Computed values

With r²SCAN, we obtain for Eu2Fe2Ge2C (C2/m, No. 12) an average QTAIM atomic volume of Eu of 19.1 Å³, an average QTAIM atomic volume of Fe of 13.8 Å³, an average QTAIM atomic volume of Ge of 23.5 Å³ and an average QTAIM atomic volume of C of 14.1 Å³.
With r²SCAN, we obtain for Sc5Ga (Cm) an average QTAIM atomic volume of Sc of 21.0 Å³ and an average QTAIM atomic volume of Ga of 32.6 Å³.
Calculations on WCrB (Pmma, No. 51) with r²SCAN yield an average QTAIM atomic volume of W of 13.7 Å³, an average QTAIM atomic volume of Cr of 9.5 Å³ and an average QTAIM atomic volume of B of 9.0 Å³.
Calculations on LaMnAl11 (C2/m, No. 12) with r²SCAN yield an average QTAIM atomic volume of La of 22.2 Å³, an average QTAIM atomic volume of Mn of 18.6 Å³ and an average QTAIM atomic volume of Al of 16.6 Å³.
With r²SCAN, we obtain for FrY3F10 (Fm-3m, No. 225) an average QTAIM atomic volume of Fr of 30.9 Å³, an average QTAIM atomic volume of Y of 11.9 Å³ and an average QTAIM atomic volume of F of 13.4 Å³.
With r²SCAN, we obtain for Cu2CdSiSe4 (I-42m, No. 121) an average QTAIM atomic volume of Cu of 15.3 Å³, an average QTAIM atomic volume of Cd of 21.3 Å³, an average QTAIM atomic volume of Si of 9.4 Å³ and an average QTAIM atomic volume of Se of 29.4 Å³.
With r²SCAN, we obtain for Y4Al3Si (Imm2, No. 44) an average QTAIM atomic volume of Y of 18.5 Å³, an average QTAIM atomic volume of Al of 28.6 Å³ and an average QTAIM atomic volume of Si of 33.7 Å³.
Calculations on CeScSb (I4/mmm) with r2SCAN+rVV10 yield an average QTAIM atomic volume of Ce of 26.3 Å³, an average QTAIM atomic volume of Sc of 17.6 Å³ and an average QTAIM atomic volume of Sb of 39.9 Å³.